DFT results

Within DFT-HSE06, the Zr₂CuSi₄ (001) surface (space group Cmcm) (7.3 Å thick film) (remark: doubtful: it includes the strain energy of another functional's geometry) is found to have a surface energy of 1.9 J/m2.